| compound | symmetry | functional | result |
|---|---|---|---|
| MnZn | Pm-3m | WC | total magnetic moment per atom 1.40 μB per atom |
| HfWO4 | P21/c | PET-MAD-S 1.6 (machine-learned potential) | atomic volume 11.9 Å3/atom |